ScRhCuZn (I-4m2) | r²SCAN | orbital-resolved DOS at EF for Sc 3d (eV⁻¹ per Sc atom): 0.68 | orbital-resolved DOS at EF for Rh 4d (eV⁻¹ per Rh atom): 0.26 | orbital-resolved DOS at EF for Cu 3d (eV⁻¹ per Cu atom): 0.059 | orbital-resolved DOS at EF for Zn 3d (eV⁻¹ per Zn atom): 0.011
La2Ni2In (#127) | r²SCAN | orbital-resolved DOS at EF for La 5d (eV⁻¹ per La atom): 0.64 | orbital-resolved DOS at EF for La 4f (eV⁻¹ per La atom): 0.097 | orbital-resolved DOS at EF for Ni 3d (eV⁻¹ per Ni atom): 0.39 | orbital-resolved DOS at EF for In 5s (eV⁻¹ per In atom): 0.044 | orbital-resolved DOS at EF for In 5p (eV⁻¹ per In atom): 0.64
NbMoIr2 (#123) | r²SCAN | orbital-resolved DOS at EF for Nb 4d (eV⁻¹ per Nb atom): 0.62 | orbital-resolved DOS at EF for Mo 4d (eV⁻¹ per Mo atom): 1.02 | orbital-resolved DOS at EF for Ir 5d (eV⁻¹ per Ir atom): 0.47
Rh6AuIn5 (Cmmm) | r²SCAN | orbital-resolved DOS at EF for Rh 4d (eV⁻¹ per Rh atom): 0.25 | orbital-resolved DOS at EF for Au 5d (eV⁻¹ per Au atom): 0.12 | orbital-resolved DOS at EF for In 5s (eV⁻¹ per In atom): 0.011 | orbital-resolved DOS at EF for In 5p (eV⁻¹ per In atom): 0.099
CsK2VBr8 (P2/m) | r2SCAN+rVV10 | orbital-resolved DOS at EF for V 3d (eV⁻¹ per V atom): 1.15 | orbital-resolved DOS at EF for Br 4p (eV⁻¹ per Br atom): 0.076
YbNiAl2 (#63) | r²SCAN | orbital-resolved DOS at EF for Yb 5d (eV⁻¹ per Yb atom): 0.56 | orbital-resolved DOS at EF for Yb 4f (eV⁻¹ per Yb atom): 3.14 | orbital-resolved DOS at EF for Ni 3d (eV⁻¹ per Ni atom): 0.32 | orbital-resolved DOS at EF for Al 3p (eV⁻¹ per Al atom): 0.40
Ti3Pd7 (#12) | r²SCAN | orbital-resolved DOS at EF for Ti 3d (eV⁻¹ per Ti atom): 1.19 | orbital-resolved DOS at EF for Pd 4d (eV⁻¹ per Pd atom): 0.18
Ca3MgRh (#12) | r²SCAN | orbital-resolved DOS at EF for Ca 3d (eV⁻¹ per Ca atom): 0.43 | orbital-resolved DOS at EF for Rh 4d (eV⁻¹ per Rh atom): 0.23
SrPdGa4 (#63) | r²SCAN | orbital-resolved DOS at EF for Sr 4d (eV⁻¹ per Sr atom): 0.31 | orbital-resolved DOS at EF for Pd 4d (eV⁻¹ per Pd atom): 0.17 | orbital-resolved DOS at EF for Ga 4s (eV⁻¹ per Ga atom): 0.065 | orbital-resolved DOS at EF for Ga 4p (eV⁻¹ per Ga atom): 0.29
Sc5RuIn4 (#123) | r²SCAN | orbital-resolved DOS at EF for Sc 3d (eV⁻¹ per Sc atom): 0.65 | orbital-resolved DOS at EF for Ru 4d (eV⁻¹ per Ru atom): 0.46 | orbital-resolved DOS at EF for In 5s (eV⁻¹ per In atom): 0.023 | orbital-resolved DOS at EF for In 5p (eV⁻¹ per In atom): 0.29
Y3BS2 (#70) | r²SCAN | orbital-resolved DOS at EF for Y 4d (eV⁻¹ per Y atom): 0.18 | orbital-resolved DOS at EF for B 2p (eV⁻¹ per B atom): 0.50 | orbital-resolved DOS at EF for S 3p (eV⁻¹ per S atom): 0.028
VWIr6 (#123) | r²SCAN | orbital-resolved DOS at EF for V 3d (eV⁻¹ per V atom): 1.24 | orbital-resolved DOS at EF for W 5d (eV⁻¹ per W atom): 0.55 | orbital-resolved DOS at EF for Ir 5d (eV⁻¹ per Ir atom): 0.33
MoRh5Pt2 (#55) | r²SCAN | orbital-resolved DOS at EF for Mo 4d (eV⁻¹ per Mo atom): 0.58 | orbital-resolved DOS at EF for Rh 4d (eV⁻¹ per Rh atom): 1.17 | orbital-resolved DOS at EF for Pt 5d (eV⁻¹ per Pt atom): 0.69
Zr3MnN (#63) | r²SCAN | orbital-resolved DOS at EF for Zr 4d (eV⁻¹ per Zr atom): 0.77 | orbital-resolved DOS at EF for Mn 3d (eV⁻¹ per Mn atom): 0.65 | orbital-resolved DOS at EF for N 2p (eV⁻¹ per N atom): 0.069
ZrTi2Al (#123) | r²SCAN | orbital-resolved DOS at EF for Zr 4d (eV⁻¹ per Zr atom): 0.66 | orbital-resolved DOS at EF for Ti 3d (eV⁻¹ per Ti atom): 0.61 | orbital-resolved DOS at EF for Al 3p (eV⁻¹ per Al atom): 0.15
Ti2MnFe (#123) | r²SCAN | orbital-resolved DOS at EF for Ti 3d (eV⁻¹ per Ti atom): 0.31 | orbital-resolved DOS at EF for Mn 3d (eV⁻¹ per Mn atom): 0.97 | orbital-resolved DOS at EF for Fe 3d (eV⁻¹ per Fe atom): 0.46
RhPt3In2 (#26) | r²SCAN | orbital-resolved DOS at EF for Rh 4d (eV⁻¹ per Rh atom): 1.14 | orbital-resolved DOS at EF for Pt 5d (eV⁻¹ per Pt atom): 0.51 | orbital-resolved DOS at EF for In 5s (eV⁻¹ per In atom): 0.078 | orbital-resolved DOS at EF for In 5p (eV⁻¹ per In atom): 0.19
La4Pd3Zn (Pmm2) | r²SCAN | orbital-resolved DOS at EF for La 5d (eV⁻¹ per La atom): 1.04 | orbital-resolved DOS at EF for La 4f (eV⁻¹ per La atom): 0.099 | orbital-resolved DOS at EF for Pd 4d (eV⁻¹ per Pd atom): 0.11 | orbital-resolved DOS at EF for Zn 3d (eV⁻¹ per Zn atom): 0.011
MnP-type PdGe (#62) | r²SCAN | orbital-resolved DOS at EF for Pd 4d (eV⁻¹ per Pd atom): 0.17 | orbital-resolved DOS at EF for Ge 4s (eV⁻¹ per Ge atom): 0.073 | orbital-resolved DOS at EF for Ge 4p (eV⁻¹ per Ge atom): 0.25
ScTiGe4 (#38) | r²SCAN | orbital-resolved DOS at EF for Sc 3d (eV⁻¹ per Sc atom): 0.45 | orbital-resolved DOS at EF for Ti 3d (eV⁻¹ per Ti atom): 0.64 | orbital-resolved DOS at EF for Ge 4s (eV⁻¹ per Ge atom): 0.019 | orbital-resolved DOS at EF for Ge 4p (eV⁻¹ per Ge atom): 0.15
La2ScPt3Ga4 (#115) | r²SCAN | orbital-resolved DOS at EF for La 5d (eV⁻¹ per La atom): 0.65 | orbital-resolved DOS at EF for La 4f (eV⁻¹ per La atom): 0.11 | orbital-resolved DOS at EF for Sc 3d (eV⁻¹ per Sc atom): 0.99 | orbital-resolved DOS at EF for Pt 5d (eV⁻¹ per Pt atom): 0.28 | orbital-resolved DOS at EF for Ga 4s (eV⁻¹ per Ga atom): 0.046 | orbital-resolved DOS at EF for Ga 4p (eV⁻¹ per Ga atom): 0.52
U2Nb3Ge4 (#62) | r²SCAN | orbital-resolved DOS at EF for U 6d (eV⁻¹ per U atom): 0.24 | orbital-resolved DOS at EF for U 5f (eV⁻¹ per U atom): 1.61 | orbital-resolved DOS at EF for Nb 4d (eV⁻¹ per Nb atom): 0.47 | orbital-resolved DOS at EF for Ge 4s (eV⁻¹ per Ge atom): 0.006 | orbital-resolved DOS at EF for Ge 4p (eV⁻¹ per Ge atom): 0.079
Ni8Ir2Ge (#12) | r²SCAN | orbital-resolved DOS at EF for Ni 3d (eV⁻¹ per Ni atom): 1.14 | orbital-resolved DOS at EF for Ir 5d (eV⁻¹ per Ir atom): 1.06 | orbital-resolved DOS at EF for Ge 4s (eV⁻¹ per Ge atom): 0.055 | orbital-resolved DOS at EF for Ge 4p (eV⁻¹ per Ge atom): 0.17
Zr4Co2In4Sn (#10) | r²SCAN | orbital-resolved DOS at EF for Zr 4d (eV⁻¹ per Zr atom): 0.42 | orbital-resolved DOS at EF for Co 3d (eV⁻¹ per Co atom): 0.23 | orbital-resolved DOS at EF for In 5s (eV⁻¹ per In atom): 0.022 | orbital-resolved DOS at EF for In 5p (eV⁻¹ per In atom): 0.13 | orbital-resolved DOS at EF for Sn 5s (eV⁻¹ per Sn atom): 0.027 | orbital-resolved DOS at EF for Sn 5p (eV⁻¹ per Sn atom): 0.13
SrZnP2 (#62) | r²SCAN | orbital-resolved DOS at EF for Sr 4d (eV⁻¹ per Sr atom): 0.099 | orbital-resolved DOS at EF for Zn 3d (eV⁻¹ per Zn atom): 0.001 | orbital-resolved DOS at EF for P 3p (eV⁻¹ per P atom): 0.077
CaGaTeO6 (#163) | r²SCAN | orbital-resolved DOS at EF for Ca 3d (eV⁻¹ per Ca atom): 0.051 | orbital-resolved DOS at EF for Ga 4s (eV⁻¹ per Ga atom): 0.00 | orbital-resolved DOS at EF for Ga 4p (eV⁻¹ per Ga atom): 0.009 | orbital-resolved DOS at EF for Te 5s (eV⁻¹ per Te atom): 0.001 | orbital-resolved DOS at EF for Te 5p (eV⁻¹ per Te atom): 0.007 | orbital-resolved DOS at EF for O 2p (eV⁻¹ per O atom): 0.97
PdInGa3 (#11) | r²SCAN | orbital-resolved DOS at EF for Pd 4d (eV⁻¹ per Pd atom): 0.15 | orbital-resolved DOS at EF for In 5s (eV⁻¹ per In atom): 0.098 | orbital-resolved DOS at EF for In 5p (eV⁻¹ per In atom): 0.23 | orbital-resolved DOS at EF for Ga 4s (eV⁻¹ per Ga atom): 0.095 | orbital-resolved DOS at EF for Ga 4p (eV⁻¹ per Ga atom): 0.19
CaY2Zn (#99) | r²SCAN | orbital-resolved DOS at EF for Ca 3d (eV⁻¹ per Ca atom): 0.57 | orbital-resolved DOS at EF for Y 4d (eV⁻¹ per Y atom): 0.85 | orbital-resolved DOS at EF for Zn 3d (eV⁻¹ per Zn atom): 0.009
La2MnPt4Ga3 (#115) | r²SCAN | orbital-resolved DOS at EF for La 5d (eV⁻¹ per La atom): 0.88 | orbital-resolved DOS at EF for La 4f (eV⁻¹ per La atom): 0.10 | orbital-resolved DOS at EF for Mn 3d (eV⁻¹ per Mn atom): 0.47 | orbital-resolved DOS at EF for Pt 5d (eV⁻¹ per Pt atom): 0.39 | orbital-resolved DOS at EF for Ga 4s (eV⁻¹ per Ga atom): 0.058 | orbital-resolved DOS at EF for Ga 4p (eV⁻¹ per Ga atom): 0.46
Sr4Pt3Zn (Pmm2) | r²SCAN | orbital-resolved DOS at EF for Sr 4d (eV⁻¹ per Sr atom): 0.38 | orbital-resolved DOS at EF for Pt 5d (eV⁻¹ per Pt atom): 0.13 | orbital-resolved DOS at EF for Zn 3d (eV⁻¹ per Zn atom): 0.006
InGa14Bi (#38) | r²SCAN | orbital-resolved DOS at EF for In 5s (eV⁻¹ per In atom): 0.12 | orbital-resolved DOS at EF for In 5p (eV⁻¹ per In atom): 0.32 | orbital-resolved DOS at EF for Ga 4s (eV⁻¹ per Ga atom): 0.097 | orbital-resolved DOS at EF for Ga 4p (eV⁻¹ per Ga atom): 0.29 | orbital-resolved DOS at EF for Bi 6s (eV⁻¹ per Bi atom): 0.048 | orbital-resolved DOS at EF for Bi 6p (eV⁻¹ per Bi atom): 0.39
Mn3Ni4Al (I4/mmm) | r²SCAN | orbital-resolved DOS at EF for Mn 3d (eV⁻¹ per Mn atom): 0.20 | orbital-resolved DOS at EF for Ni 3d (eV⁻¹ per Ni atom): 0.43 | orbital-resolved DOS at EF for Al 3p (eV⁻¹ per Al atom): 0.33